First-principles data

compound, case, method, remark, result
polar o-phase (Pca21) ZrO2 (001) film with 6 layers of metal ions and vacuum on both sides, "polar axis [001], coverage of 4 H2O per 27 Å² on each face, with 1 H⁺ per 27 Å² shifted from the positive face to the negative face", HSE06 on r2SCAN+rVV10 geometries, not checked against measurements, "surface energy (mean of both faces, relative to the crystal and free H2O at 0 K) -0.72 J/m²; energy relative to the bulk monoclinic (P21/c) phase and free H2O at 0 K -138.6 meV per cation; energy of the crystal that it was cut from relative to the bulk monoclinic (P21/c) phase 62.7 meV per cation"
polar o-phase (Pca21) HfO2 (011) film with 8 layers of metal ions and vacuum on both sides, "polar axis [001], coverage of 4 H2O per 37 Å² on each face, with 1 H⁺ per 37 Å² shifted from the positive face to the negative face", one-shot HSE06 on r2SCAN+rVV10 orbitals and geometries, not checked against measurements, "surface energy (mean of both faces, relative to the crystal and free H2O at 0 K) -0.27 J/m²; energy relative to the bulk monoclinic (P21/c) phase and free H2O at 0 K -6.0 meV per cation; energy of the crystal that it was cut from relative to the bulk monoclinic (P21/c) phase 71.9 meV per cation"
"m-Hf0.5Zr0.5O2 (100) slab in vacuum (P21/c, 6 cation layers)", "alternating Hf and Zr planes, 1 HCl adsorbed per 27 Å² cell on each surface", r2SCAN on r2SCAN+rVV10 geometries, not checked against measurements, "surface energy (mean of both faces, relative to the crystal and free HCl at 0 K) 0.70 J/m²; energy relative to the bulk monoclinic (P21/c) phase and free HCl at 0 K 198.8 meV per cation; energy change from the bare film (per HCl taken up, negative if favorable) -1.951 eV"